Simulation summary

DFT (PBEsol) predicts that CsCl-type MgAu has an a-axis lattice constant of 3.255 angstrom, a mass density of 10.65 g/cm³, a mean NN distance of 2.819 angstrom and a mean Au–neighbor distance (8 nearest neighbors) of 2.819 angstrom. Measurements on it find a = 3.259 Å (CsCl type).

DFT (PBEsol) gives boron on the carbon site in CsCNS [Pnma] (1 in 8) an a-axis lattice constant of 7.931 angstrom, a b of 6.242 angstrom, a length of lattice vector c of 8.274 angstrom, an average distance from the dopant site to its nearest neighbor of 1.316 angstrom and a relative variation of the volume per atom of -0.078 %.

rVV10 gives W4SeTe7 [Pm] an a-axis lattice constant of 6.173 angstrom, a b of 3.565 angstrom, a length of lattice vector c of 14.18 angstrom and a β (conventional cell) of 90.03 °.

PBE+D3(BJ) predicts that TaVSe₅ [Pm] has an a-axis lattice constant of 6.401 angstrom, a b of 3.762 angstrom, a length of lattice vector c of 8.476 angstrom, a mass density of 5.408 g/cm³, a mean NN distance of 2.315 angstrom and a mean Ta–neighbor distance (5 nearest neighbors) of 2.521 angstrom.

DFT (PBE) gives In substituting for Pb in PbTiO3 [Pm] (1 in 6) an a-axis lattice constant of 3.834 angstrom, a b of 3.834 angstrom, a length of lattice vector c of 4.766 angstrom, an average distance from the impurity site to the 4 nearest atoms of 2.307 angstrom and a relative variation of the volume per atom of -0.293 %.

r2SCAN meta-GGA predicts that cadmium on the zinc site in C15 ZrZn₂ (1 in 16) has an a-axis lattice constant of 7.387 angstrom, an average distance from the impurity site to the 6 nearest atoms of 2.667 angstrom and a relative variation of the volume per atom of 1.823 %.

r2SCAN meta-GGA gives strontium on the barium site in BaSn₅ [P6/mmm] (25% Sr) an a-axis lattice constant of 5.411 angstrom, a length of lattice vector c of 7.125 angstrom, an average distance from the impurity site to the 14 nearest atoms of 3.701 angstrom and a relative variation of the volume per atom of -1.090 %.

DFT (PBEsol) gives palladium on the copper site (site 1 of 2) in CZTS (Cu₂ZnSnS₄) [I-4] (under +2% of biaxial strain in the (001) plane, 1 in 8) an a-axis lattice constant of 5.490 angstrom, a length of lattice vector c of 10.54 angstrom, an average distance from the impurity site to the 4 nearest atoms of 2.365 angstrom and a relative variation of the volume per atom of 0.768 %.

r2SCAN meta-GGA gives ThNi2 [Fd-3m] an a-axis lattice constant of 7.283 angstrom.

DFT (PBE) predicts that a 2D slab of CdInAlS₄ has an a-axis lattice constant of 3.884 angstrom and a thickness between the outermost atoms of 9.518 angstrom.

DFT (PBE) predicts that Ni [Fm-3m] has an a-axis lattice constant of 3.519 angstrom, a mass density of 8.949 g/cm³, a mean NN distance of 2.488 angstrom and a shortest interatomic distance of 2.488 angstrom. Experiment gives Ni (Fm-3m) a = 3.524 Å (fcc) and a density of 8.85 g/cm³ (99.0% Ni, annealed).

DFT-LDA gives silicon on the carbon site (site 1 of 2) in HfTa₂C₃ [Immm] (under -1.5% of biaxial strain in the (001) plane ({110} on the underlying cubic axes), 1 in 15) an a-axis lattice constant of 3.104 angstrom, a b of 4.395 angstrom, a length of lattice vector c of 9.713 angstrom, an average distance from the impurity site to the 6 nearest atoms of 2.379 angstrom and a relative variation of the volume per atom of 1.708 %.